Calculated properties

At the rev-vdW-DF2 level, the reaction Ru(tmm)(CO)3* → Ru(tmm)(CO)2* + CO* on Ru(10-15) precovered with 2.4 tmm per nm² (1.69 nm² cell, tmm: trimethylenemethane) shows a length of the breaking Ru-O bond in the transition state of 2.46 Å, an absolute value of the transition-state imaginary frequency, frozen slab of 101 cm-1, a Q_ads^TS (Bader, net) of -1.59 e and a ZPVE correction to the forward barrier height of -0.01 eV.